Simulation summary

- HgBe3S2Te2 [R3m]: DFT-r2SCAN electronic density of states near the Fermi level (within about 0.2 eV) 0.186 states/eV per atom
- Pb₂SnSeTe₂ [Imm2]: r2SCAN-L (remark: doubtful: it includes the strain energy of another functional's geometry) ΔE_f -0.5 eV per atom
- TiPdPtAu [I4̄m2]: DFT-PBEsol atomic volume 15 Å3/atom
- Co₂Al₂SiGe [Imma]: r2SCAN+rVV10 atomic volume 14 Å3/atom
- InGaAl₄Sb₆ [P3m1]: PET-MAD-S 1.6 (machine-learned potential) Voigt–Reuss–Hill shear modulus 26.16 GPa, Young's modulus (Voigt–Reuss–Hill average) 66.74 GPa, C11 88.94 GPa, C12 34.45 GPa, C13 24.31 GPa, C33 102.3 GPa
- NbMo₃S₄Se₂Te₂ [P3m1]: r2SCAN+D3(BJ) electronic density of states near the Fermi level (within about 0.4 eV) 0.342 states/eV per atom, Voigt–Reuss–Hill shear modulus 30.98 GPa, Young's modulus (Voigt–Reuss–Hill average) 77.54 GPa, C11 164.9 GPa, C12 62.68 GPa, C13 10.75 GPa
- BeZn3S2Te2 [Amm2]: DFT-PBEsol atomic volume 22 Å3/atom
- Pd₃Hg [I4/mmm]: DFT-HSE06 atomic volume 16 Å3/atom
- TaPtAl [F4̄3m]: DD-r2SCANH theoretical min. direct gap 1.012 eV
- Mg₄STe₃ [R3m]: vdW-DF-cx atomic volume 32 Å3/atom
- Sb₄AlN₅ [I4̄m2]: PET-MAD-S 1.6 (machine-learned potential) wavenumber of the lowest-lying optical phonon at the Brillouin zone centre (negative if imaginary) -244.0 cm-1
- LiMgH₃ [R3c], shear strain of +2.25% between the [112̄0] and [11̄00] directions: M08-SO theoretical energy gap 7.7 eV
- Cu₄SnSb [R3̄m]: DFT-HSE06 theoretical energy gap 0.0 eV
- RuRh [P4/mmm]: DFT (LDA) atomic volume 13 Å3/atom
- TiSnO₄ [I4₁/amd]: DFT-HSE06 theoretical min. direct gap 4.599 eV
- CsRbGeBr₄ [I4mm], (110) biaxial strain, ε = +1%: r2SCAN+D3(BJ)-ATM E_strain 0.755 meV per atom, half-trace of the in-plane stress tensor (compression negative) 0.319 GPa